First-principles data

When a neutral S vacancy (site 2 of 6) in MgCd4ZnS6 (P3m1) (36-atom cell, from the pure elements) is calculated with PET-OMAD-S (machine-learned potential), the formation energy is 2.52 eV. When cobalt zinc oxide (CoZn<sub>4</sub>O<sub>5</sub>) (Immm) is calculated with LAK (remark: doubtful), the D(E) averaged from about 0.4 eV below to about 0.4 eV above E<sub>F</sub> is 0.213 states/eV per atom and the spin polarization P close to the Fermi level is -99.30 %. When the (010) surface of AuCuSn<sub>2</sub> intermetallic (Imm2) (film 10.5 angstroms in thickness) is calculated with GGA-PBEsol, the average distance from each atom to its closest neighbor is 2.637 Å, the z<sub>max</sub> − z<sub>min</sub> of the slab's atomic positions is 10.23 Å and the minimum distance between any two atoms is 2.490 Å. We ran AM05 on the (10-10) wurtzite boron phosphide surface (film 11.0 angstroms in thickness) and found that its computed electronic band gap is 0.49 eV. As measured, bulk BP (F-43m) has a band gap of 2.1 eV. When the (001) alpha-tin surface (Fd-3m) (H-terminated 5.0 Å slab) is calculated with GGA-PBE, the computed electronic band gap is 1.54 eV. Measurements on bulk Sn (α, Fd-3m) find a band gap of 0.0 eV (0 K). We ran GGA-PBE on the (11-20) surface of tantalum niobium carbide (TaNbC<sub>2</sub>) (R-3m) (film 4.8 angstroms in thickness) and found that its average distance from each atom to its closest neighbor is 2.176 Å, its z<sub>max</sub> − z<sub>min</sub> of the slab's atomic positions is 3.184 Å and its minimum distance between any two atoms is 2.117 Å. When the (11-20) Cd<sub>3</sub>SeTe<sub>2</sub> surface (P3m1) (film 9.2 angstroms in thickness) is calculated with HSE06@PBE, the conduction band minimum below the vacuum level is 3.95 eV. When a sheet of ScInNb<sub>2</sub>S<sub>4</sub>Se<sub>4</sub> (Cm) (1-layer slab) is calculated with r²SCAN+rVV10, the D(E) averaged from about 0.2 eV below to about 0.2 eV above E<sub>F</sub> is 0.133 states/eV per atom.